Ge(100)-(2×1), with one H on each dimer atom, reaction Ge-H* + SiH2Cl2 → Ge-Cl* + SiH3Cl, 1.28 nm² cell; ωB97M-V//r2SCAN+rVV10 (remark: r2SCAN+rVV10 missed its lab check on barriers); surface reaction barrier starting from the adsorbed state 1.56 eV; ΔE‡ relative to the separated reactants 1.15 eV
hexagonal BN, H–vacancy defect pair (H(i)–V(B)), at the measured lattice, charge -2, C1 symmetry, local vibrational mode: the only one, mainly a stretch of N-H; DFT-r2SCAN (remark: the structure may be metastable in r2SCAN; rough, as the stretch pulls hard on its neighbours); H→D isotope shift of the defect's harmonic vibrational frequency -713.0 1/cm; harmonic frequency ratio r = ω(H)/ω(D) for deuterium substitution of the defect's hydrogen 1.354; harmonic ¹⁴N → ¹⁵N isotope shift for an N atom 1.06 Å from the defect H atom -6.8 1/cm
amorphous multicomponent oxide with In, Ga and Zn cations in a mole ratio of 5:1:3, In atom (neighbours O at 2.02, 2.07, 2.08, 2.15 and 2.25 Å; nearest metal In at 3.12 Å), pristine, quenched model 2; LAK ΔSCF on r2SCAN geometries (remark: not checked against measurements; a learned potential made the glass); In 3d chemical shift in binding energy, referenced to the average of all In sites in the defect-free film -0.22 eV
polar orthorhombic (Pca21) ZrO2 with Ti on 18.8% of the cation sites, stress-free, one quasi-random Zr26Ti6O64 cell; DFT-r2SCAN; direction-averaged clamped-strain static permittivity 33.2; εa at fixed strain (static, long axis) 24.2; strain-clamped static dielectric constant εbb 36.8; εcc(0) at fixed strain, c being the polar axis 38.5
OH-terminated α-cristobalite SiO2(101) (4.9 single silanols/nm²), etch step (*O)3Si(OH) + H2O(g) + H2O(g) → (*O)2Si(OH)2 + *OH + H2O(g) (H2O breaking the Si-O back bond, with a second H2O as the proton's relay), 1.63 nm² slab cell; ωB97M-V//r2SCAN+rVV10 with a CCSD(T) cluster correction (remark: not checked against measurements); pre-reaction coadsorption energy of both molecules, negative when bound -1.35 eV; reaction energy ΔE = E(separated products) − E(separated reactants) 0.40 eV; energy of the adsorbed product state with respect to the separated reactants 0.07 eV
β-Si3N4(0001) with 6.0 NH2 and 6.0 NH per nm², etch step (*N)2ZrF2 + HF(g) + H2O(g) → (*N)ZrF3 + *NH + H2O(g) (HF breaking the Zr-N back bond, with H2O as the proton's relay; once the site has reacted with 1 HF; Zr in place of the reacting Si atom; the site also has a dative bond to *NH; the site also has a dative bond to *NH2), 1.50 nm² cell; HSE06-D3(BJ)//r2SCAN+rVV10; computed energy gap Eg of the thin slab with its surface states prior to the reaction 4.49 eV; energy of the highest occupied state of the initial slab, referenced to vacuum -5.35 eV; vacuum-referenced lowest unoccupied eigenvalue of the slab prior to the step -0.86 eV
zircon-type HfSiO4, H–vacancy defect pair (H(i)–V(O)), charge +1, Cs symmetry, local vibrational mode: the highest of 2, mainly a stretch of Si-H; DFT-r2SCAN (remark: the H fills the vacancy; rough, as the stretch pulls hard on its neighbours); H→D isotope shift of the defect's harmonic vibrational frequency -580.9 1/cm; harmonic frequency ratio r = ω(H)/ω(D) for deuterium substitution of the defect's hydrogen 1.397
Ti-doped monoclinic Hf0.5Zr0.5O2 (P21/c) with 6.25% of cation sites substituted, lattice-matched to the polar phase's (111) plane under +3% biaxial strain, own minimum-energy orientation, cation disorder from a single Hf15Zr15Ti2O64 SQS; DFT (LDA) (remark: not checked against measurements); direction-averaged clamped-strain static permittivity 21.2; static κ normal to the film at fixed strain, with the long axis about 55° and the 2-fold axis about 55° off the film normal and the normal in the obtuse angle 21.4; ⟨ε∞⟩ 5.42; lowest principal static dielectric constant at constant strain 16.7; ε2^S (static, ε1^S ≤ ε2^S ≤ ε3^S, principal values) 22.4; largest principal static dielectric constant at fixed strain 24.3
Si in Fd-3m, No. 227, [111] tensile test at a constant confining pressure of 4 GPa, other stresses relaxed, stress and strain measured from the hydrostatically compressed state; DFT-r2SCAN; strain enthalpy at 1% tensile strain 1.2 meV/atom; strain enthalpy at 2.5% tensile strain 7.6 meV/atom; strain enthalpy at 5% tensile strain 29.9 meV/atom; strain enthalpy at 7.5% tensile strain 65.5 meV/atom; strain enthalpy at 10% tensile strain 113.2 meV/atom; strain enthalpy at 12.5% tensile strain 171.2 meV/atom
clean InAs(110), reaction Ga(CH3)3(g) → Ga(CH3)2* + CH3* (dissociative adsorption; Ga(CH3)2 goes to the As atom and CH3 to the In atom) at two bonded surface atoms (bare In and bare As), 1.57 nm² cell; r2SCAN+rVV10; d(Ga–As) at the TS (bond formed) 2.49 Å; d(C–In) at the TS (bond formed) 2.28 Å; transition-state interatomic distance of the Ga–C bond broken in the reaction 2.54 Å; lower limit of the transition-state imaginary frequency 58 1/cm
polar dissociation of an isolated CrOBr2 molecule to CrBr2⁺ and O⁻ by electron impact; CCSD(T)//ωB97X-D3(BJ) (remark: not checked against measurements; some of this molecule's thresholds have a large triples correction; spin-contaminated); 0 K thermochemical limit for the reaction 12.96 eV
decomposition of chemisorbed or physisorbed SiH2Cl to surface-bound SiH2 and Cl on Co/Si-terminated CoSi(100); r2SCAN+rVV10//rev-vdW-DF2 (remark: the same calculation in rev-vdW-DF2 missed its lab check; the slab's lower magnetic state isn't used); intrinsic activation energy of the surface step, from the adsorbed reactant 0.10 eV
Cu2O(100) model of the Cu native oxide, with 5.6 bridging OH sites per nm², reaction O-[C6H11]* + HfCl4 → O-HfCl3* + [C6H11]Cl at a full inhibitor layer of 3-hexyne (bound by hexyne + H* → C6H11*; 2.8 per nm²), less one molecule per cell,, in-plane cell area 1.43 nm²; optB88-vdW//r2SCAN+rVV10 (remark: not checked against measurements; a higher saddle may lie on the way; a surface atom is drawn up, over an unknown barrier; an unconfirmed saddle; other bonds change too); ΔE‡ relative to the separated reactants 2.08 eV; surface reaction barrier starting from the adsorbed state 3.30 eV
adsorbate-free Mo(110), Si atom (bonded to 2 H and N, and to 2 Mo of the surface; one of 2 alike) of intact adsorbed trisilylamine, adsorbate coverage of 0.89 per nm²; r2SCAN ΔSCF on r2SCAN+rVV10 geometries (remark: its lab check passed, but had no case like this; partly dissociated, with a bond stretched by over 18%; at best metastable, as a reacted form is lower); Fermi-referenced Si 2p3/2 XPS binding energy calibrated to a single measured peak 100.53 eV
CpRu(CO)2Et + NH3 thermal ALD of Ru on an Ru(0001) substrate, doses: 10 Pa for 2 s then 100 Pa for 10 s, with 5 s purges; a mean-field microkinetic model on r2SCAN+rVV10//rev-vdW-DF2 (worse than guessing on published processes) (remark: this model missed its lab check; the model has no sink for the precursor's carbon, so any that stays limits growth; no growth of Ru, with solid C favoured; that may be false, as this functional puts deposition too far uphill); net Ru deposition per ALD cycle at 100 °C 0.00 atoms/nm²; net Ru deposition per ALD cycle at 200 °C 0.00 atoms/nm²; net Ru deposition per ALD cycle at 300 °C 0.00 atoms/nm²; net Ru deposition per ALD cycle at 400 °C 0.00 atoms/nm²
the reactant complex of the gas-phase abstraction Ru(dmbd)(CO)3 + OH → Ru(CH3C(CH2)C(CH2)CH2)(CO)3 + H2O, doublet; dmbd: 2,3-dimethylbutadiene; PBE0-D3(BJ)//ωB97X-D3(BJ) (remark: not checked against measurements); H − H(separated reactants) at 298 K -49.9 kJ mol⁻¹
SiH3CH2CHCH2 adsorbed on Si-terminated NiSi2(111); detailed balance with unit sticking on optB88-vdW//rev-vdW-DF2 (remark: the same calculation in rev-vdW-DF2 missed its lab check on binding energies); log10 k_des(200 °C) in s⁻¹ 7.0; log10 k_des(300 °C) in s⁻¹ 9.0; log10 k_des(400 °C) in s⁻¹ 10.3
amorphous ternary oxide containing gallium and zinc in a mole ratio of 2 to 1, H on metal at an O vacancy holding two H (charge 0); HSE06 on r2SCAN geometries (remark: such values missed their lab check, which had only other elements; a learned potential made the glass); mean magnitude of the ²H quadrupolar coupling constant C_Q over 4 sites 0.085 MHz; ²H C_Q magnitude (min. of 4 sites) 0.071 MHz; maximum magnitude of the ²H quadrupolar coupling constant C_Q over 4 sites 0.099 MHz; ²H NQCC (C_Q) magnitude scatter (1σ, N = 4 sites) 0.013 MHz
TiSi2 in Fddd, free-standing 0.64 nm thick (001) film, with a the shortest axis and c the longest, 3 atomic layers, with 5.1 F atoms/nm² adsorbed in an ordered layer on the top face; DFT-r2SCAN (remark: magnetic here, unlike the bulk, perhaps spuriously; functionals differ widely on its moments); max. site magnetic moment 0.33 Bohr magnetons; minimum local magnetic moment (negative if antiparallel to the largest) -0.08 Bohr magnetons; signed sum of atomic magnetic moments in the 10-atom cell 0.29 Bohr magnetons
a (001) superlattice of anatase TiO2 and GeO2, 3 and 1 cation planes in turn, stress-free, space group P-4m2, the ideal anatase cell's axes a ≤ b, single domain at 0 K and fixed strain; DFT (LDA) (remark: the same calculation in r2SCAN+rVV10 missed its lab check); mean zero-frequency dielectric permittivity ε(0) 26.5; cross-plane static dielectric constant κ 17.4; a-axis static dielectric constant 31.0; static dielectric constant along b 31.0; static relative permittivity along the c axis 17.4
F⁻-induced Si–Ge bond scission in the SiGe model cluster SiH2(OH)-Ge(SiH3)3 in water, extra explicit waters: 3, etchant: 1 M, mechanism: associative; ωB97M-V/C-PCM//B3LYP-D4 (remark: this method missed its lab check; ωB97M-V's barriers for Ge and SiGe are far above those from measured etch rates); Δ‡G at 25 °C (greatest increase from the reactants or any preceding local minimum) 45.1 kJ mol⁻¹; log₁₀(k_TST/s⁻¹) per bond (25 °C, [etchant] = 1 M) 4.9
one F atom replacing one O atom in amorphous Ga-Zn oxide (Ga:Zn atomic ratio 1:1), parent site O, CN = 4: Ga (1.91 Å), Zn (1.98, 2.00, 2.02 Å); DD-PBE0 (remark: a learned potential made the glass; not checked against measurements; one site in one model); ΔE_rxn of O vacancy filling (½F2 reference, charge 0 → +1, EF = EC, negative when favored) -4.37 eV; ΔE_rxn of O vacancy filling (½F2 reference, charge +2 → +1, EF = EC, negative when favored) -4.66 eV
the reaction CH3C(CH2)NC(CH3)NC(CH2)CH3* → CH3C(CH2)NC(CH3)NCCH3* + CH2* on Ni-terminated δ-Ni2Si(100) (axes b < a < c); rev-vdW-DF2; breaking C–C bond length in the transition state 2.11 Å; transition-state imaginary-mode wavenumber with immobile slab atoms, sign dropped 198 1/cm; Bader charge on the adsorbate in the transition state (net) -1.10 e; zero-point energy correction to the forward activation energy -0.10 eV
reduced-density amorphous InGaZnO4 (ρ = 5.24 g cm⁻³), O atom (bonded to 2 In, 1 Ga and 1 Zn; 2.02 Å from the defect) at interstitial H (charge -1; as a hydroxyl; nearest metals Ga at 2.4 Å, Zn at 2.5 Å, Ga at 2.6 Å, Zn at 2.6 Å and Zn at 3.0 Å); LAK on r2SCAN geometries (remark: such values missed their lab check; a learned potential made the glass; metals trap two of the electrons, and in HSE06 such forms are almost never as stable as charge +1; includes a lasting rearrangement of the glass); ¹⁷O QCC (C_Q) -3.07 MHz
purple plague (AuAl2) in Fm-3m; DFT-PBEsol (remark: not checked against measurements); Drude plasma frequency squared, (ħω_p,D)² 58.4 eV²
activated complex in the gas-phase reaction between HF and Si(CH3)(OSiH3)3 yielding CH4 and SiF(OSiH3)3, singlet path; second reactant: a molecular model of a methyl; surface modeled: a low-k organosilicate; ωB97X-D3(BJ); forming Si–F bond length 2.07 Å; Mayer bond order (MBO) of the Si–F bond being formed 0.42
F-doped Rh(100) (one substitutional dopant, site 3.7 Å below the surface); RPBE on rescaled rev-vdW-DF2 geometries (remark: the same calculation in rev-vdW-DF2 missed its lab check on pure metals); formation energy of substitutional F on the Rh site relative to HF(g) − 1/2 H2(g) and Rh(s) 3.84 eV
vacuum-separated HfO2 (011) slab containing 8 cation layers and constructed from the monoclinic structure (space group P21/c), Cl substituted for O at 2 Cl per O, 1 O replaced per 37 Å² on each face; r2SCAN+rVV10 (remark: not checked against measurements); surface stress f along the 5.09 Å cell axis (f > 0 for tension) -1.61 N/m; τ⊥ (surface stress normal to the 5.09 Å cell edge, tension positive) 1.47 N/m; magnitude of the shear component of the surface stress along the 5.09 Å axis 0.43 N/m
Ir2P in Fm-3m, No. 225; r2SCAN with spin–orbit coupling (remark: not checked against measurements; the lattice has imaginary phonons at 295 K in one or more functionals); ρ₀ × λ, isotropic constant electron mean free path 9.42 ×10⁻¹⁶ Ω m²
single Sn atom on freestanding monolayer 1H-WS2 with one W and three adjacent S atoms removed from the upper face, where the adatom comes to rest from above, 2D periodic sheet model with 77 atoms; r2SCAN+rVV10; HOMO level, with the atom-side vacuum level as zero -5.13 eV; absolute LUMO level on the vacuum scale, atom side -4.72 eV
the gas-phase dissociative electron attachment e⁻ + Si(NMe2)3(OMe) → Si(NMe2)3 + OCH3⁻; B2GP-PLYP-D3(BJ)//ωB97X-D3(BJ) (remark: not checked against measurements); 0 K thermochemical limit for the reaction 3.68 eV
S substituting for Al at the coincidence interface of Al-terminated θ-CuAl2(001) with two sheets of graphene, 1 solute per 1.08 nm², 3:20 surface-cell coincidence, twist 15°, graphene strain 3.5% and -0.4%; RPBE+D4 (remark: the same calculation in r2SCAN missed its lab check; an idealized interface, with no sites tried inside the graphene); free-surface minus interface segregation energy per solute atom (Rice-Wang, negative = embrittling), with the solute on the CuAl2 fracture surface -0.27 eV